First-principles data

formula & symmetry & functional & remark & result \\
\hline
Pb$_3$MgTeS$_2$Se & P1 & r2SCAN meta-GGA & - & hole effective mass (harmonic mean over directions) 0.238 mₑ \\
MgCaS$_2$ & Cmcm & rev-vdW-DF2 & doubtful & hole effective mass (harmonic mean over directions) 0.520 mₑ \\
Mg$_3$Se$_2$Te & Cc & DFT (PBEsol) & doubtful & hole effective mass (harmonic mean over directions) 0.888 mₑ \\
SnNbTaO$_6$ & C2 & r2SCAN meta-GGA & - & hole effective mass (harmonic mean over directions) 1.057 mₑ; mixing energy relative to Ta$_2$SnO$_6$ and Nb$_2$SnO$_6$ in the C2/c structure 0.584 meV per atom \\
Zn$_2$CaBa$_3$N$_2$Sb$_2$ & Pm & r2SCAN meta-GGA & - & hole effective mass (harmonic mean over directions) 0.240 mₑ; mixing energy relative to Ca$_2$ZnNSb and Ba$_2$ZnNSb in the P21/m structure 17.57 meV per atom \\
Sc$_3$Lu$_5$C$_6$ & P1 & AM05 & - & hole effective mass (harmonic mean over directions) 0.160 mₑ \\
ordered MoS$_{1.5}$Te$_{0.5}$ & P2/m & r²SCAN+D3(BJ) & - & hole effective mass (harmonic mean over directions) 0.936 mₑ \\
BiInCs$_2$I$_6$ & R$\bar{3}$ & DFT (PBEsol) & - & hole effective mass (harmonic mean over directions) 0.058 mₑ \\